La2Cu3Ga6 (P-62m), (10-10) surface, 13.1 Å film
functional: DFT-r2SCAN
nearest-neighbor distance averaged over all atoms: 2.586 Å
film thickness t from the outermost nuclear positions: 11.08 Å
smallest interatomic separation: 2.356 Å

(101) tetragonal TaNb4Si3 surface (I4/mcm, no. 140), 9.0 Å thick film
functional: DFT-r2SCAN
nearest-neighbor distance averaged over all atoms: 2.609 Å
film thickness t from the outermost nuclear positions: 7.767 Å
smallest interatomic separation: 2.551 Å

BaSr2Zn, (110) film, thickness t ≈ 8 Å (ordered-cell indices), Ca substitution at the outermost Ba sites
functional: DFT-PBEsol
nearest-neighbor distance averaged over all atoms: 3.433 Å
separation of the outermost nuclei along the surface normal: 5.437 Å
distance from a substituted site to the nearest host atom in the film: 3.893 Å

(11-20) hexagonal CsLuTe2 surface (P63/mmc, no. 194), 4.4 Å thick film
functional: DFT-HSE06
nearest-neighbor distance averaged over all atoms: 3.159 Å
film thickness t from the outermost nuclear positions: 2.938 Å
smallest interatomic separation: 2.913 Å

Sc2CuS, (110) film, thickness t ≈ 10 Å (ordered-cell indices), Y substitution at the outermost Sc sites
functional: DFT-PBEsol
nearest-neighbor distance averaged over all atoms: 2.505 Å
separation of the outermost nuclei along the surface normal: 10.10 Å
distance from a substituted site to the nearest host atom in the film: 2.614 Å

(110) orthorhombic Pd2Ni surface (Immm, no. 71), 10.8 Å thick film
functional: DFT-r2SCAN
nearest-neighbor distance averaged over all atoms: 2.600 Å
film thickness t from the outermost nuclear positions: 8.740 Å
smallest interatomic separation: 2.593 Å

(110) tetragonal Ta3W2Mo surface (P4/mmm, no. 123), 4.5 Å thick film
functional: DFT-r2SCAN
nearest-neighbor distance averaged over all atoms: 2.655 Å
film thickness t from the outermost nuclear positions: 2.178 Å
smallest interatomic separation: 2.651 Å

LaCu2SnSb, (110) film, ~9 Å slab cut parallel to {100} of the tetragonal parent structure, with Zn occupying the outermost Cu sites
functional: DFT-PBEsol
nearest-neighbor distance averaged over all atoms: 2.692 Å
separation of the outermost nuclei along the surface normal: 7.373 Å
distance from a substituted site to the nearest host atom in the film: 2.707 Å

Ti6WAl5 (Cmmm), (010) surface, 6.2 Å film
functional: DFT-r2SCAN
nearest-neighbor distance averaged over all atoms: 2.749 Å
film thickness t from the outermost nuclear positions: 4.180 Å
smallest interatomic separation: 2.713 Å

TaGa2Al, (100) film, ~11 Å slab cut parallel to {110} of the tetragonal parent structure, with Sn occupying the outermost Al sites
functional: DFT-PBEsol
nearest-neighbor distance averaged over all atoms: 2.696 Å
separation of the outermost nuclei along the surface normal: 10.55 Å
distance from a substituted site to the nearest host atom in the film: 2.990 Å

(110) orthorhombic InTeS surface (Cmcm, no. 63), 11.3 Å thick film
functional: DFT-PBEsol
nearest-neighbor distance averaged over all atoms: 2.640 Å
film thickness t from the outermost nuclear positions: 10.53 Å
smallest interatomic separation: 2.482 Å

monoclinic TaWS3Se (Cm, no. 8), sheet, 3 ML
functional: r²SCAN+D3(BJ)
nearest-neighbor distance averaged over all atoms: 2.442 Å
separation of the outermost nuclei along the surface normal: 15.65 Å
mean layer spacing: 6.195 Å